DFT results

Q: What does DFT-HSE06 give for an interstitial vanadium atom in Si-I (charge +1, spin 2, about D2d symmetry, nucleus: V with 10 Si at 2.47 to 2.75 Å, part of the defect and with the most spin) (remark: transition-metal guests' couplings missed their lab check; the ground state is unsure; the orbital term is left out, and may be large)?
A: The principal ⁵¹V hyperfine coupling constant of smallest magnitude is -43.8 MHz, the second-strongest principal component of the vanadium-51 hyperfine coupling is -43.8 MHz, the A(⁵¹V) principal value (largest in magnitude) is -82.6 MHz and the core-electron contribution to the ⁵¹V Fermi contact coupling is -165 MHz.

Q: What does r2SCAN+rVV10 give for N,N'-dimethyl-2,4-pentanediimine (enamine) adsorbed on α-cristobalite SiO2(101) with 4.9 single silanols per nm² (intact molecule, surface coverage 0.61 nm^-2) (remark: at best metastable, as a reacted form is lower in r2SCAN+rVV10)?
A: The adsorption-induced deformation energy of the surface is 0.33 eV, the deformation energy of the adsorbate is 0.13 eV, the interaction energy between the deformed adsorbate and the deformed surface is -1.63 eV and the dispersion component of the adsorption energy from the nonlocal correlation functional is -0.40 eV.